- Y3C6Te4 [#164]: rev-vdW-DF2 net magnetic moment μ 0.0 μB/atom
- CdBe3Te4 [#121]: r2SCAN net magnetic moment μ 0.0 μB/atom